Simulation summary

Formula  Space group  Theory  Remark  Heat of formation [eV per atom]
MgBi2Te4  R-3m  optPBE-vdW  -  -0.42
Ti2Nb4Ni9  Cm  DFT-PBEsol  -  -0.22
Ni3Pd2Al  C2/m  DFT-PBEsol  -  -0.23
Ga7P2As3Sb2  Cm  vdW-DF2  doubtful: it includes the strain energy of another functional's geometry  -0.21
Mg2GeO4  I4/mmm  DFT-r2SCAN  -  -2.18
Rb3SiTe3  C2/m  DFT-r2SCAN  -  -0.99
Cu5Pt3  P4/mmm  SevenNet-l3i5 (machine-learned potential)  -  -0.15
Sc2InTe  R-3m  MACE-MPA-0 (machine-learned potential)  -  -0.70